Computed values

With HSE06 on r2SCAN geometries, we obtain for a Zn atom (neighbours O at 1.88, 1.95 and 1.97 Å; nearest metal Ga at 2.98 Å; 1.95 Å from the defect) at an O vacancy (charge +1; the missing O was bonded to 2 In and 1 Zn; nearest metals Zn at 1.9 Å, In at 2.2 Å, In at 2.5 Å, Zn at 2.8 Å and Zn at 3.1 Å) in a-InGaZnO₄ obtained at a quenching rate of 270 K ps⁻¹ (remark: a learned potential made the glass; this form is never the stable one in HSE06) an atomic s spin population ρs in the PAW sphere of 0.028 electrons, a p-electron spin moment of the atom within its PAW sphere of 0.032 electrons and a d contribution to the atomic spin moment inside the PAW sphere of 0.006 electrons.